Simulation summary

Within DFT (PBEsol), Ti6BC3 in Amm2 is found to have an atomic volume of 11 Å³/atom.
InYAlN3 in P2_1, No. 4 was studied in DFT (PBE), where its atomic volume equals 15 Å³/atom.